First-principles data

1. monoclinic hafnium dioxide, Lu–Si complex (Lu_Hf–Si_Hf), q = 0, S = 1/2, approximately C1 symmetry: PBEsol on HSE06 geometries (remark: a lower, rearranged state exists) total hafnium spin population -0.01 electrons, total lutetium spin population 0.01 electrons, total oxygen spin population 1.01 electrons, total silicon spin population 0.00 electrons